{"compound": "amorphous In-Zn oxide (In:Zn = 1:2)", "system": "O atom (bonded to 1 In and 3 Zn; 3.29 Å from the defect) at an O vacancy (charge 0; the missing O was bonded to 1 In and 3 Zn; nearest metals Zn at 1.5 Å, Zn at 1.7 Å, Zn at 1.8 Å, In at 2.8 Å and In at 2.9 Å)", "method": "r²SCAN", "remark": "such values missed their lab check; a learned potential made the glass", "quadrupole coupling C_Q of ¹⁷O [MHz]": -3.33, "field-gradient asymmetry η": 0.79}
{"compound": "aqueous conversion of [RuO(OH)4] and C6H8O7 into [RuO2(C6H6O7)(H2O)] with elimination of 2 H2O", "system": "ligand, in any protonation state: citrate", "method": "ωB97M-V/SMD//B3LYP-D4 with 12 explicit outer waters", "remark": "not checked against measurements, and ωB97M-V/SMD's mean absolute error on binding constants is 2.5 log units; a structure keeps a stray imaginary mode", "log10 of the equilibrium constant at 25 °C": 6.4, "standard Gibbs energy of reaction at 25 °C [kJ/mol]": -36.4}
{"compound": "fluorinated α-Al2O3(0001), with 10.2 F per nm²", "system": "ligand transfer F* + BCl3 → Cl* + BFCl2, which hands Cl to a top Al atom (originally bonded to 2 O and 2 F; already with 1 Cl in place of as many F), 1.37 nm² cell", "method": "r2SCAN+rVV10", "remark": "this method missed its lab check on barriers; a lower path may exist; the saddle may be that of another motion; the starting surface has a lower form", "activation barrier (from the adsorbed state) [eV]": 2.46, "transition-state energy (relative to the separated reactants) [eV]": 1.95, "reverse barrier (from the adsorbed products) [eV]": 1.61, "overall barrier (largest rise from any state to a later one, desorption included) [eV]": 2.46}
{"compound": "amorphous oxide with a metal composition of In:Ga:Zn = 1:2:1", "system": "O atom (bonded to 2 In, 1 Ga and 1 Zn at 1.97 to 2.17 Å), melt-quench model no. 8, without defects", "method": "r²SCAN", "remark": "such values missed their lab check; a learned potential made the glass", "quadrupole coupling C_Q of ¹⁷O [MHz]": 2.41, "field-gradient asymmetry η": 0.69}
{"compound": "α-cristobalite SiO2(101) with 4.9 single silanols per nm²", "system": "reaction O-AlEt2* + O3 → O-AlEt(OOOEt)* (oxidant's insertion; following O-H* + AlEt3 → O-AlEt2* + C2H6; the grafted Al is bonded to one O and one OH of the surface), 1.63 nm² cell", "method": "HSE06-D3(BJ)//r2SCAN+rVV10", "remark": "not checked against measurements; a barrierless path may exist; a lower path may exist; a spin crossing wasn't calculated; its electronic state is in doubt; one determinant describes ozone poorly", "transition-state energy (relative to the separated reactants) [eV]": -1.08, "reverse barrier [eV]": 2.78}
{"compound": "HZO", "space_group": "Pc", "system": "C_{O}, on the O sublattice with 2 Hf and 2 Zr neighbours, average bond length 2.19 Å, total magnetization 1 μB for q = +3 and 0 μB for q = +2", "method": "r2SCAN + one-dimensional multiphonon theory with HSE06 coupling", "remark": "it has rearranged away from the named sites; other routes probably dominate; such values missed their lab check badly, and real capture can be far faster", "direct multiphonon capture cross-section at 300 K (electron capture at charge +3) [cm²]": 6.4e-18}
{"compound": "A-lanthanum oxide", "system": "Zn_{La}, charge +1, spin 1, about Cs symmetry, nucleus: La with 7 O at 2.35 to 2.81 Å, 2.76 Å from the atom with the most spin, mean of 2 alike", "method": "PBEsol on HSE06 geometries", "remark": "a lower, rearranged state exists", "net spin on the atom (in its Voronoi cell) [electrons]": -0.005}
{"compound": "wurtzite zinc oxide", "system": "nearest-neighbor H_{i}–Ag_{Zn} pair, charge +1, spin 1/2, about Cs symmetry, nucleus: Ag with 3 O at 2.02 to 2.17 Å and 1 H at 2.05 Å, part of the defect and with the most spin", "method": "PBEsol on HSE06 geometries", "remark": "transition-metal guests' couplings missed their lab check; sensitive to the k-mesh; the orbital term is left out, and may be large", "isotropic ¹⁰⁷Ag hyperfine coupling a [MHz]": -52.3, "axial ¹⁰⁷Ag hyperfine coupling b (A∥ = a + 2b) [MHz]": 17.8}
{"compound": "rock salt AlN with Sr on 8.33% of the cation sites and Si on 8.33% of the cation sites", "system": "stress-free, one quasi-random Al40Sr4Si4N48 cell", "method": "HSE06 on r2SCAN+rVV10 geometries", "remark": "this method missed its lab check", "computed band gap (counting any defect levels) [eV]": 4.4}
{"compound": "a-InGaO (In:Ga = 1:2)", "system": "In atom (bonded to 6 O at 2.12 to 2.19 Å), melt-quench model no. 6, without defects", "method": "HSE06 on r2SCAN geometries", "remark": "such values missed their lab check, which had only other elements; a learned potential made the glass", "quadrupole coupling C_Q of ¹¹⁵In [MHz]": 110}
{"compound": "hexagonal gallium nitride", "system": "nearest-neighbor Mg_{Ga}–Fe_{Ga} pair, charge -1, spin 5/2, about Cs symmetry, nucleus: Mg with 4 N at 2.03 to 2.05 Å, part of the defect, 3.16 Å from the atom with the most spin", "method": "PBEsol on HSE06 geometries", "remark": "the sign means little, as η is near 1", "quadrupole coupling eQVzz/h of ²⁵Mg [MHz]": -1.48}
{"compound": "ZnInGaO4", "space_group": "R3m", "system": "Co on Zn's site, ordered model, charge +1, 4 unpaired electrons, no free-carrier scattering, 1e20 defects/cm³", "method": "HSE06 (partly with r2SCAN force constants) + T-matrix and Boltzmann transport", "remark": "the same calculation in r2SCAN missed its lab check on dopants that give free carriers; leaves out scattering by the defect's spin or reorientation; the change in the bonds probably reaches beyond the atoms calculated; the real, disordered material conducts heat much less well", "mean phonon-defect scattering rate from the mass change alone (0.5 THz) [ns⁻¹]": 4.9e-05, "mean phonon-defect scattering rate from the mass change alone (1 THz) [ns⁻¹]": 0.00084, "mean phonon-defect scattering rate from the mass change alone (1.5 THz) [ns⁻¹]": 0.0050, "mean phonon-defect scattering rate from the mass change alone (2 THz) [ns⁻¹]": 0.019, "mean phonon-defect scattering rate from the mass change alone (3 THz) [ns⁻¹]": 0.22, "mean phonon-defect scattering rate from the mass change alone (4 THz) [ns⁻¹]": 1.2}
{"compound": "Si-doped AlAs (F-43m, 6.8×10²⁰ cm⁻³, 3.12% of As sites substituted)", "system": "regularly spaced neutral dopants, constrained to the pristine r2SCAN cell", "method": "r²SCAN", "remark": "the same calculation in HSE06 missed its lab check", "change from spin-orbit coupling in the optical effective mass (undoped host with as many holes in rigid bands) [%]": 25}
{"compound": "Ir(C2H4)2Cp adsorbed on Ir(211) precovered with 1.6 (Cp) per nm²", "system": "1.82 nm² cell", "method": "optB88-vdW//rev-vdW-DF2", "remark": "the same calculation in rev-vdW-DF2 missed its lab check on clean surfaces", "formation energy (against Ir(C2H4)2Cp(g)) [eV]": -2.81, "change in adsorption energy from the clean surface (positive if weaker) [eV]": 1.93}
{"compound": "reaction SiCl* → Cl* + Si* on Si-terminated tetragonal WSi2(112) precovered with 12.1 O per nm²", "system": "surface cell area 1.24 nm²", "method": "rev-vdW-DF2", "remark": "not checked against measurements; the surface itself rearranges; the layer rearranges into a higher form than its reference, and a lower one may exist; an adsorbed state may be short-lived; may include a further rebuilding of the surface; the products may have a lower form, or attract", "reaction energy (each species adsorbed separately) [eV]": -0.30}
{"compound": "a-InGaO (In:Ga = 1:5)", "system": "Ga atom (bonded to 4 O; 3.62 Å from the defect) at an O vacancy holding one H (charge +1; as H on metal; the missing O was bonded to 4 Ga; nearest metals Ga at 1.9 Å, Ga at 2.2 Å, Ga at 2.3 Å, Ga at 2.5 Å and Ga at 3.3 Å)", "method": "LAK on r2SCAN geometries", "remark": "such values missed their lab check; a learned potential made the glass", "quadrupole coupling C_Q of ⁷¹Ga [MHz]": 18.3}
{"compound": "dissociation of adsorbed Nb(CH3) into adsorbed Nb and adsorbed CH3 on Si-terminated NbSi2(10-12) precovered with 9.8 Si atoms/nm²", "system": "surface cell area 1.53 nm²", "method": "rev-vdW-DF2", "remark": "this method puts whole depositions too far uphill; the surface itself rearranges", "reaction energy (each species adsorbed separately) [eV]": -0.88}
{"compound": "first transition state in the aqueous oxidation of the Si-Si bond of SiH(OH)2-SiH3 (a cluster model of silicon) by H2O2 with HCl", "system": "3 further explicit waters, etchant at 1 mol/L, its parts already together, multistep oxidation; at this point: Si-O forms and 2 H transfers", "method": "B3LYP-D4/C-PCM", "Si-Si distance (bond to the leaving group) [Å]": 2.346, "magnitude of the imaginary frequency [cm-1]": 490, "Si-O distance (forming bond) [Å]": 1.913, "angle between the forming bond and the bond to the leaving group [degrees]": 94}
{"compound": "2H-MoSe2 (P63/mmc) with Fe on 4.17% of the Mo sites (6.7×10²⁰ cm⁻³)", "system": "bulk layered crystal, periodic array of neutral dopants, at the undoped r2SCAN+rVV10 lattice, site symmetry mm2, no spin-orbit coupling", "method": "LAK on r2SCAN+rVV10 geometries", "remark": "not checked against measurements; another form is close in energy, and other methods may prefer it", "computed mean energy of the majority-spin Fe d level in the gap (above the valence band edge) [eV]": 0.69, "computed bottom of the majority-spin Fe d level in the gap (above the valence band edge) [eV]": 0.58, "computed top of the majority-spin Fe d level in the gap (above the valence band edge) [eV]": 0.81, "filling of the majority-spin Fe d level in the gap [%]": 0.0, "share on Fe of the majority-spin Fe d level in the gap [%]": 34}
{"compound": "a-InZnO (In:Zn = 1:3)", "system": "In atom (bonded to 6 O; 3.74 Å from the defect) at an O vacancy with one H 4.1 Å away (charge -1; as H on metal; the missing O was bonded to 1 In and 3 Zn; the metals nearest to the vacant site are In at 1.4 Å, Zn at 1.8 Å, Zn at 2.1 Å, Zn at 2.7 Å and Zn at 3.3 Å)", "method": "LAK on r2SCAN geometries", "remark": "such values missed their lab check, which had only other elements; a learned potential made the glass; it may ionize in a larger cell; metals trap two of the electrons, and in HSE06 such forms are almost never as stable as charge +1", "quadrupole coupling C_Q of ¹¹⁵In [MHz]": 69}
{"compound": "AgCl(100) surface", "system": "reaction Ag* + Cl* + HI(g) → Ag vacancy + AgI(g) + HCl(g) at a top Ag atom (originally bonded to 4 Cl), 1.81 nm² surface cell", "method": "r2SCAN+rVV10", "remark": "this method missed its lab check on which materials etch; the whole slab distorted, so it may not be the real surface", "overall reaction energy per atom removed [eV]": 2.45}
{"compound": "cubic rocksalt (B1) AlN with magnesium and tin substituting 16.7% and 16.7% of the cations, respectively", "system": "no applied stress, one SQS realization with cell contents Al32Mg8Sn8N48", "method": "HSE06 on r2SCAN+rVV10 geometries", "remark": "not checked against measurements", "highest filled level relative to the wurtzite phase's (aligned at the anions) [eV]": -0.11, "lowest empty level relative to the wurtzite phase's (aligned at the anions) [eV]": 1.31}
{"compound": "aluminum nitride", "space_group": "P63mc", "system": "Al PKA, wurtzite phase, primary knock-on atom with 4 N nearest neighbors, 192-atom simulation cell, T = 0 K, initial velocity along [-0.73 1 -0.27 -0.28], 43° from the vector to a nearest neighbor, aimed 1.0 Å wide of the N atom 3.5 Å ahead", "method": "r2SCAN molecular dynamics", "remark": "not checked against measurements", "energy stored in the relaxed damage (after a recoil of 88.7 eV) [eV]": 7.54}
{"compound": "Rh(111) (clean surface)", "system": "C atom (in C5H7O2; bonded to H and 2 C, and to Rh of the surface) of the adsorbed product of the step Cu(acac)2 → Cu(acac)* + acac*, surface coverage 1.01 nm⁻²", "method": "r2SCAN on r2SCAN+rVV10 geometries", "remark": "the product may have lower forms", "Bader charge of C (ground state) [e]": -0.11, "Bader charge of C (with the core hole, counting its charge) [e]": -1.14, "adsorbate's gain of Bader electrons with the core hole (which overstates the charge transfer)": 0.89}